Computed values

HSE06 gives actinium titanium oxide (Ac2Ti3O9) [No. 140] a calculated direct band gap of 3.66 eV and a calculated band gap with SOC of 3.66 eV.
r2SCAN with spin-orbit coupling predicts that iridium arsenide (IrAs2) [No. 43] (temperature: 300, doping: 20) has an electron conductivity effective mass m*_c (n = 10²⁰ cm⁻³, T = 300 K) of 1.06 m_e, a power factor S²σ at optimal electron doping at 300 K for a relaxation time of 10 fs of 9.8 μW/(cm K²), a best-axis power factor S²σ at optimal electron doping at 300 K for a relaxation time of 10 fs of 13.9 μW/(cm K²), a hole conductivity effective mass m*_c (p = 10²⁰ cm⁻³, T = 300 K) of 0.66 m_e, a p-type PF_max (300 K, τ = 10 fs) of 25.0 μW/(cm K²) and a doping-optimized p-type power factor along the most favorable axis at 300 K for a 10 fs scattering time of 27.1 μW/(cm K²).